Simulation summary

RPBE//r2SCAN+rVV10 gives the removal of one surface atom as Ni(g) on H-covered Ni(110) at a coverage of 11.8 H atoms/nm², starting from the clean surface (in-plane supercell area: 0.68 nm2) (remark: not checked against measurements; an upper bound; its electronic state is in doubt) an energy cost of removal at the easiest site found, with any ligands abstracted from the surface of 4.40 eV.
r2SCAN+rVV10 with HSE06 band edges predicts that Ge on S's site in 3R-MoS2 (R3m) (on the 3a site with 3 Mo neighbours at a mean 2.40 Å) has a zero-phonon line for hole capture in charge state -2 of 0.94 eV, a dFC (hole capture, initial charge state -2) of 0.12 eV, an average phonon energy for hole capture in charge state -2 of 23 meV, a lower bound on the Huang–Rhys factor S for hole capture in charge state -2 of 5.2, a classical hole capture barrier from the configuration coordinate diagram (initial charge -2) of 1.41 eV and a photoluminescence linewidth at 300 K for recombination of a valence-band hole with the defect in charge state -2 of 0.19 eV.
B3LYP-D4/C-PCM gives the third transition state in the aqueous cleavage of the In-As bond of In(OH)2(H2O)-AsH2 (a cluster model of InAs) by H2SO4 (3 further explicit waters, etchant at 1 mol/L, its parts already together, a path on which the metal first binds the new group; at this point: In-O forms) a d(In–As) for the bond to the leaving group of 2.635 Å, a magnitude of the unstable-mode frequency of 66 cm^-1, a forming In–O bond distance of 2.635 Å and an attack angle relative to the bond to the leaving group of 82 deg.
r2SCAN+rVV10 gives a C atom (in C4H10AlO; bonded to 3 H and Al) of reacted AlMe2(OiPr) (split into C4H10AlO (on Mo) and CH3 (on Mo)) on adsorbate-free Mo(110) (adsorbed at an areal density of 0.89/nm²) (remark: other products may be lower) a d(C–H) of 1.09 Å, a d(C–Al) of 1.96 Å and a height along the surface normal, measured from the adsorbate-free slab's topmost heavy atom of 4.1 Å.